Computed values

According to r²SCAN, Ti4InBi (Cmmm) has a 450 nm reflectance of 50 %, a 550 nm reflectance of 51 %, a 633 nm reflectance of 53 % and a 650 nm reflectance of 53 %.